formula & case & method & remark & result \\
\hline
amorphous In-Ga-Zn oxide (In:Ga:Zn = 10:1:1) & defect-free & r²SCAN with semicore states & such values missed their lab check; a learned potential made the glass & mean size of the quadrupole coupling C_Q of ⁶⁷Zn (highest of 7 quenched samples) 28.2 MHz; scatter (1σ) of the mean size of the quadrupole coupling C_Q of ⁶⁷Zn (over 7 quenched samples) 4.4 MHz; mean size of the quadrupole coupling C_Q of ⁷¹Ga (mean over 7 quenched samples) 15.9 MHz; mean size of the quadrupole coupling C_Q of ⁷¹Ga (lowest of 7 quenched samples) 12.9 MHz; mean size of the quadrupole coupling C_Q of ⁷¹Ga (highest of 7 quenched samples) 18.3 MHz; scatter (1σ) of the mean size of the quadrupole coupling C_Q of ⁷¹Ga (over 7 quenched samples) 2.2 MHz \\
gallium zinc oxide (amorphous, 1 Ga per 5 Zn) & 60 Zn atoms, quenched sample no. 5, free of defects & HSE06 on r²SCAN geometries & such values missed their lab check; a learned potential made the glass & mean size of the quadrupole coupling C_Q of ⁶⁷Zn (over all) 23.8 MHz; mean size of the quadrupole coupling C_Q of ⁶⁷Zn (over the 52 bonded to 4 O) 23.3 MHz; mean size of the quadrupole coupling C_Q of ⁶⁷Zn (over the 6 bonded to 5 O) 19.1 MHz \\